According to PET-OMat-S (machine-learned potential), InSnBi (Fddd) has a formation enthalpy of 0.07 eV/atom. At the LAK level, SrLa₂ZrO₆ (R-3) (remark: doubtful: it includes the strain energy of another functional's geometry) shows a formation enthalpy of -3.64 eV/atom. At the PBEsol level, CoAu₂Ni₂ (I4mm) shows a formation enthalpy of 0.13 eV/atom. According to r2SCAN, VMo₃S₇Se (P3m1) (remark: doubtful: it includes the strain energy of another functional's geometry) has a formation enthalpy of -0.98 eV/atom. At the r2SCAN level, SrCaGe4O10 (P1) shows a formation enthalpy of -2.30 eV/atom. According to PBEsol, Pu2InGa (P4/mmm) (remark: doubtful) has a formation enthalpy of -0.42 eV/atom. According to HSE06, NaMoIn2F6 (Fm-3m) has a formation enthalpy of -2.28 eV/atom. At the TPSS level, Zn₃Pb₅Se₄Te₄ (Cm) (remark: doubtful: it includes the strain energy of another functional's geometry) shows a formation enthalpy of -0.35 eV/atom. According to RPA@r²SCAN, Mg3MoO6 (R3) has a formation enthalpy of -2.60 eV/atom. At the LDA level, GeSnO₃ (R3m) shows a formation enthalpy of -1.64 eV/atom. At the PBEsol level, SrNbAsO₂ (P4/mmm) shows a formation enthalpy of -1.90 eV/atom. At the RPA@r²SCAN level, SrMoNO2 (P4/mmm) shows a formation enthalpy of -1.92 eV/atom. According to r2SCAN, AuZn₅ (P4/mmm) has a formation enthalpy of -0.02 eV/atom. According to MS-B86bl, La₃Ru₂Sn₃ (C2/m) has a formation enthalpy of -0.65 eV/atom. At the PBEsol level, Mg2CdZnS4 (P3m1) (P3m1 order with 30% unlike pairs) shows a formation enthalpy of -1.05 eV/atom. According to PBEsol, Zn2PSb3 (Cmc21) has a formation enthalpy of 0.10 eV/atom. At the HSE06 level, Mg3ZnN2O (P4/mmm) shows a formation enthalpy of -1.10 eV/atom. At the HSE06 level, Co₃PtNi₂ (P2/m) (remark: doubtful: the cell isn't fully relaxed) shows a formation enthalpy of -0.29 eV/atom. According to LDA, MgLi2SiSe4 (I-42m) (remark: doubtful: it includes the strain energy of another functional's geometry) has a formation enthalpy of -0.96 eV/atom. According to HSE06+D3(BJ), antimony selenobromide (SbSeBr) (P3m1) (ordering with P3m1 symmetry, 12% of pairs unlike) (remark: doubtful: it includes the strain energy of another functional's geometry) has a formation enthalpy of -0.32 eV/atom. At the PET-OMat-S (machine-learned potential) level, Mo₄IrRhCu₂ (P4/mmm) shows a formation enthalpy of 0.06 eV/atom. At the rev-vdW-DF2 level, TaRe3S4Te4 (Pm) shows a formation enthalpy of -0.35 eV/atom. According to MACE-MPA-0 (machine-learned potential), SrRu₂Ge₂ (I4/mmm) has a formation enthalpy of -0.51 eV/atom. According to HSE06, Ca₂PdGa₃Al₄ (P-4m2) has a formation enthalpy of -0.49 eV/atom.